Calculated properties

intermetallic Fe6Ga (R-3m) | DFT (PBEsol) | plasma energy (carriers by spin, majority) 3.3 eV | states at Fermi level (carriers by spin, majority) 0.64 per eV per atom | electron phonon coupling lambda (carriers by spin, majority) 0.37 | transport electron phonon coupling (carriers by spin, majority) 0.35 | plasma energy (carriers by spin, minority) 2.0 eV | states at Fermi level (carriers by spin, minority) 0.38 per eV per atom
K2P2Si (Ibam), electrons in the conduction band | HSE06 + spin-orbit coupling | Seebeck coefficient at 900 K (doping 1e+18 per cm³) -678 μV/K | Seebeck coefficient at 900 K (doping 1e+19 per cm³) -480 μV/K | Seebeck coefficient at 900 K (doping 1e+20 per cm³) -286 μV/K | Seebeck coefficient at 900 K (doping 1e+21 per cm³) -129 μV/K
Ag2CdS3SeSi (Cm) | r2SCAN meta-GGA | mean longitudinal polar phonon 29 meV
anatase HfO2 (I41/amd), calculated at 300 K | r2SCAN meta-GGA | median free path (heat carriers) 37 nm | median speed (heat carriers) 2.8 km/s | median lifetime (heat carriers) 11 ps
AlO6SbSr2 (Fm-3m) | HSE06 hybrid DFT | electronic permittivity 3.55 | refractive index 1.88 | birefringence 0.000 | reflectance below the gap 0.094 | electronic polarisability 12.9 Å³ per formula unit
Sr2MgSnO5 (Cmc21) | r2SCAN meta-GGA | largest shear thickness coupling k2 10.7 % | largest clamped film e31f 0.75 C/m² | largest harvesting figure 4.5 GPa
MgHgO2 (C2/c), electrons | r2SCAN + spin-orbit coupling | highest power factor over relaxation time (300 K) 6.4 ×10¹⁰ W/(m K² s) | highest power factor over relaxation time (600 K) 21 ×10¹⁰ W/(m K² s) | highest power factor over relaxation time (900 K) 38 ×10¹⁰ W/(m K² s)
CdZn2S3 (cadmium zinc sulfide) (Cc), calculated at 300 K | r2SCAN meta-GGA | frequency below which heat is carried in 100 nm grains (50%) 51 cm-1 | frequency below which heat is carried in 100 nm grains (90%) 128 cm-1